Computed values

compound	symmetry	case	functional	remark	result
tin lead selenide (SnPbSe2)	P4/mmm	-	r²SCAN	doubtful: the cell and its end members may not have kept one structure	mixing enthalpy with respect to Fm-3m PbSe and Fm-3m SnSe 7.823 meV/atom
FeB-type hafnium monosilicide	-	(001) face, film 7.8 angstroms in thickness	PW91	doubtful: it includes the strain energy of another functional's geometry	surface formation energy 2.28 J m-2
molybdenum	-	(111) thin film, thickness ≈ 8 Å, Nb substituted for the outermost Mo	PBEsol	-	work function φ 3.65 eV
chalcopyrite silver gallium selenide	-	point defect Sb_Se, dopant: Sb, 6.25%	PBE+D3(BJ)	-	computed gap between the highest occupied and lowest unoccupied levels 0.000 eV
ordered Sn0.5Si0.5O2	Cmmm	-	PBEsol	-	lattice parameter a 6.278 Å; cell parameter along the b axis 6.436 Å; cell length c 2.956 Å; ρ 5.860 g/cm³; mean nearest-neighbor separation 1.844 Å; average distance between Si and its 6 nearest neighbours 1.836 Å
PtSnS2SeTe	Pm	freestanding sheet, thickness 1 layer	PBE+D3(BJ)	doubtful	valence band maximum below the vacuum level 4.49 eV
ordered Sc0.5Al0.5N	R-3m	(10-10) face, film 4.3 angstroms in thickness	LDA	-	EA 3.61 eV
zirconium nitride	P6_3/mmc	-	PBEsol	-	D(E) averaged from about 0.4 eV below to about 0.4 eV above EF 0.290 states/eV per atom